Simulation summary

palladium ditelluride (P-3m1), -2.25% uniaxial strain along [0001], other dimensions held; PET-OMat-S (machine-learned potential); energy relative to the unstrained structure 2.985 meV/atom; longitudinal stress in uniaxial tension (+) or compression (−) -1.680 GPa
Sc2Ru2Al (Immm), +1.6% biaxial strain in the (001) plane, other dimensions held; PET-OMat-S (machine-learned potential); energy relative to the unstrained structure 9.024 meV/atom; mean in-plane normal stress in the tension-positive convention 4.893 GPa
ScMo5 (C2/m), +0.75% biaxial strain in the (001) plane; SevenNet-0 (machine-learned potential); energy relative to the unstrained structure 0.621 meV/atom; mean in-plane normal stress in the tension-positive convention 0.827 GPa
AlBAs2 (R3m), -1% biaxial strain in the (0001) plane; LDA; energy relative to the unstrained structure 2.320 meV/atom; mean in-plane normal stress in the tension-positive convention -2.117 GPa
Mo2TiSi3 (Amm2), +1.5% uniaxial strain along [010], other dimensions held; MACE-MPA-0 (machine-learned potential); energy relative to the unstrained structure 4.281 meV/atom; longitudinal stress in uniaxial tension (+) or compression (−) 6.358 GPa
Y2CN2O2 (P-3m1), -3% biaxial strain in the (0001) plane; GGA-PBEsol; energy relative to the unstrained structure 18.65 meV/atom; mean in-plane normal stress in the tension-positive convention -7.442 GPa
GaAl2BP4 (R3m), +2.4% biaxial strain in the (0001) plane; PET-OMat-S (machine-learned potential); energy relative to the unstrained structure 12.17 meV/atom; mean in-plane normal stress in the tension-positive convention 4.204 GPa
ZrAuIn (F-43m), -2.25% biaxial strain in the (111) plane; PET-OMat-S (machine-learned potential); energy relative to the unstrained structure 14.24 meV/atom; mean in-plane normal stress in the tension-positive convention -4.585 GPa
β-indium monoselenide (P6_3/mmc), +2% uniaxial strain along [1-100], other dimensions held; rVV10; energy relative to the unstrained structure 2.193 meV/atom; longitudinal stress in uniaxial tension (+) or compression (−) 1.131 GPa
BeZn3Te4 (P-43m), +0.75% biaxial strain in the (111) plane; SevenNet-l3i5 (machine-learned potential); energy relative to the unstrained structure 0.972 meV/atom; mean in-plane normal stress in the tension-positive convention 0.732 GPa
zinc-blende beryllium telluride, -1.2% biaxial strain in the (110) plane; r2SCAN+D3(BJ); energy relative to the unstrained structure 3.310 meV/atom; mean in-plane normal stress in the tension-positive convention -1.774 GPa
zinc-blende mercuric selenide (F-43m), +2% biaxial strain in the (110) plane, other dimensions held; r²SCAN; energy relative to the unstrained structure 7.839 meV/atom; mean in-plane normal stress in the tension-positive convention 2.043 GPa
aluminum tetraoxycarbide (Cmc2_1), +1% biaxial strain in the (001) plane, other dimensions held; MS-PBEl; energy relative to the unstrained structure 2.281 meV/atom; mean in-plane normal stress in the tension-positive convention 3.111 GPa
InAlMo2O8 (P-3m1), +0.5% biaxial strain in the (0001) plane; GGA-PBEsol; energy relative to the unstrained structure 0.415 meV/atom; mean in-plane normal stress in the tension-positive convention 0.828 GPa
Sr4GeTeI2 (P2/m), -3% uniaxial strain along [100]; PBEsol+D3(BJ); energy relative to the unstrained structure 4.149 meV/atom; longitudinal stress in uniaxial tension (+) or compression (−) -1.171 GPa
SnO2 (Pbca), +0.5% biaxial strain in the (001) plane; CAM-B3LYP; energy relative to the unstrained structure 0.561 meV/atom; mean in-plane normal stress in the tension-positive convention 1.641 GPa
Ba2Ag2SeTeF2 (P4mm), -1.5% biaxial strain in the (100) plane; optB88-vdW; energy relative to the unstrained structure 2.985 meV/atom; mean in-plane normal stress in the tension-positive convention -1.359 GPa
SiGeO4 (Cc), -0.8% biaxial strain in the (001) plane; PET-OMat-S (machine-learned potential); energy relative to the unstrained structure 0.421 meV/atom; mean in-plane normal stress in the tension-positive convention -0.545 GPa
6H-SiC (P63mc), +0.5% biaxial strain in the (10-10) plane; PET-MAD-S 1.6 (machine-learned potential); energy relative to the unstrained structure 0.807 meV/atom; mean in-plane normal stress in the tension-positive convention 2.484 GPa
barium nickelate (P6_3mc), +3% uniaxial strain along [11-20]; mBEEF; energy relative to the unstrained structure 4.532 meV/atom; longitudinal stress in uniaxial tension (+) or compression (−) 3.628 GPa
Ag2Cu2TiTe4 (I-42m), +1.5% biaxial strain in the (001) plane; PET-MAD-S 1.6 (machine-learned potential); energy relative to the unstrained structure 2.057 meV/atom; mean in-plane normal stress in the tension-positive convention 0.813 GPa
Sc3In3Ga2N8 (P2/m), -1.2% biaxial strain in the (010) plane; PET-OMat-S+D3(BJ) (machine-learned potential); energy relative to the unstrained structure 3.978 meV/atom; mean in-plane normal stress in the tension-positive convention -4.653 GPa
sanmartinite (zinc tungstate), +1.2% uniaxial strain along [001]; LDA; energy relative to the unstrained structure 1.021 meV/atom; longitudinal stress in uniaxial tension (+) or compression (−) 2.514 GPa
Sr5Se4Te (Immm), +2.4% uniaxial strain along [001]; optB88-vdW; energy relative to the unstrained structure 3.459 meV/atom; longitudinal stress in uniaxial tension (+) or compression (−) 1.431 GPa
In2Ga2AsP2Sb (P2), +2% biaxial strain in the (100) plane; MACE-MPA-0 (machine-learned potential); energy relative to the unstrained structure 4.635 meV/atom; mean in-plane normal stress in the tension-positive convention 1.394 GPa
KTlI2 (R3m), +1.5% uniaxial strain along [11-20]; GGA-PBEsol; energy relative to the unstrained structure 0.283 meV/atom; longitudinal stress in uniaxial tension (+) or compression (−) 0.142 GPa
Ba2CaO3 (C2/c), +3.6% shear strain between [001] and [010]; r2SCAN+D4; energy relative to the unstrained structure 2.122 meV/atom; τ_shear 0.934 GPa
AgInSn2 (P4/mmm), +6.75% shear strain between [100] and [001]; r2SCAN+SOC (remark: doubtful); energy relative to the unstrained structure 1.359 meV/atom
yttrium disilicide (P6/mmm), +2.4% uniaxial strain along [1-100]; SevenNet-0 (machine-learned potential); energy relative to the unstrained structure -0.509 meV/atom; longitudinal stress in uniaxial tension (+) or compression (−) -0.263 GPa
Ag2In2SeS3 (C2), +1% biaxial strain in the (001) plane; r²SCAN; energy relative to the unstrained structure 0.893 meV/atom; mean in-plane normal stress in the tension-positive convention 0.564 GPa
rock-salt zinc(II) oxide, -0.5% uniaxial strain along [001]; rigid-ion Morse (force field); energy relative to the unstrained structure 0.188 meV/atom; longitudinal stress in uniaxial tension (+) or compression (−) -1.343 GPa
K2NaH2F (Cm), -1.2% biaxial strain in the (001) plane; PET-MAD-S 1.6 (machine-learned potential); energy relative to the unstrained structure 0.854 meV/atom; mean in-plane normal stress in the tension-positive convention -0.627 GPa